Computed values

α-cristobalite SiO₂(101) surface with a single-silanol density of 4.9 nm⁻², reaction Al-O-H* + Hf(NMe2)4 → Al-O-Hf(NMe2)3* + HNMe2 (next cycle's ligand exchange; following O-H* + AlMe3 → O-AlMe2* + CH4 and then O-AlMe2* + H2O → O-AlMe(OH)* + CH4 and then O-AlMe(OH)* + H2O → O-Al(OH)2* + CH4; the grafted Al is bonded to one O and one OH of the surface), slab model with a 1.63 nm² lateral cell by r²SCAN+rVV10 (remark: not checked against measurements) => adsorption energy before reaction (negative if bound) -2.14 eV, reaction energy at the most stable site found, from separated reactants to separated products -1.75 eV
otherwise H-covered Si(001)-2×1, reaction SbH3(g) → SbH2* + H* (dissociative adsorption) at the two atoms of one dimer (bare Ge and bare Ge), 2.36 nm² cell by HSE06-D3(BJ)//r²SCAN+rVV10 (remark: not checked against measurements) => adsorption energy before reaction (negative if bound) -0.98 eV, overall reaction energy, from the separated reactants to the product -2.37 eV